Simulation summary

compound & system & functional & remark & piezoelectric stress constant e33 [C/m2] & piezoelectric stress constant e31 [C/m2] & piezoelectric stress constant e15 [C/m2] & effective piezoelectric stress coefficient e31,f of a clamped film [C/m2] \\
\hline
wurtzite-type GaN with lutetium substituted on 8.33% of the cation sites & (0001) layer biaxially strained by +1%, one quasi-random Ga44Lu4N48 structure, one polar domain & DFT (LDA) & not checked against measurements & 1.24 & -0.43 & -0.26 & -0.84 \\